formula	space group	functional	result
NaCrPuO6	P21/c, No. 14	HSE06	computed band gap 3.0 eV
Cu15Ga	P4/mmm, No. 123	r²SCAN	energy of formation 0.0 eV per atom
P2S7	P21/c, No. 14	r²SCAN+rVV10	gap slope with pressure -90.4 meV/GPa; computed gap slope with log volume 1.10 eV; computed least direct gap slope with log volume 1.13 eV; hydrostatic bulk modulus 12.1 GPa
LiLa2HO3	Immm, No. 71	HSE06	computed band gap 3.1 eV
Tl5AcS4	C2/m, No. 12	r²SCAN+rVV10 shifted to the HSE06 gap	refractive index at 589 nm (at 12° from a) 3.57; refractive index at 589 nm (along b) 3.70; refractive index at 589 nm (at 37° from c) 3.94
Sn2Te3	Pnma, No. 62	r²SCAN+rVV10	mean Bader charge (Sn) 0.67 e; mean Bader charge (Te) -0.45 e
Pd5CuAl4	P4/mmm	r²SCAN	shear modulus 48.9 GPa; Young's modulus 134 GPa; Poisson ratio 0.37; density 8.37 g/cm³; hydrostatic bulk modulus 172 GPa; universal anisotropy index 4.1
Sc4Ir3Ga	P4/mmm, No. 123	r²SCAN	resistivity times mean free path along worst axis 23.6 ×10⁻¹⁶ Ω m²; spin polarisation of current 33 %